At the PBEsol+DMFT level, Al₄Ti₅Y (space group P4/mmm) (at the lattice parameters of YSc₅Al₄) shows a largest long-lived d-shell local moment in the paramagnetic state of 0.843 μB, a maximum equal-time d-shell moment of 1.832 μB and a quasiparticle mass enhancement of 1.532.
According to PET-OMAD-S (machine-learned potential), In₇Au₄Sb (space group P4̄3m) has a min. optical phonon freq. at Γ (imag. as negative) of 41.85 1/cm.